Computed values

With r2SCAN+rVV10, we obtain for the reaction N2H4 → NHNH2* + H* (dissociative adsorption) on W(110), with half a layer of O in threefold hollows (2×1) (1.13 nm² cell) a net charge of the reacting W atom from Bader analysis of the transition state of 0.35 e, a net charge of the reacting O atom from Bader analysis of the transition state of -1.19 e, a net charge of the reacting N atom from Bader analysis of the transition state of -0.86 e and a net charge of the reacting H atom from Bader analysis of the transition state of 0.58 e.
With r2SCAN+rVV10, we obtain for the reaction WF6 → WF5* + F* (dissociative adsorption) on clean Pd(111) (A = 1.05 nm² per surface cell) (remark: r2SCAN+rVV10's magnetism here may be an artefact) a net charge of the reacting W atom from Bader analysis of the transition state of 2.96 e and a net charge of the reacting F atom from Bader analysis of the transition state of -0.66 e.